Calculated properties

At the PBE+D3(BJ) level, InBiSe2Te [R3m, No. 160] shows a cell length a of 4.163 angstrom, a c-axis lattice parameter of 28.34 angstrom, a calculated density of 7.135 g/cm^3, a mean nearest-neighbour (NN) spacing of 2.878 angstrom and an average layer-to-layer distance of 9.447 angstrom.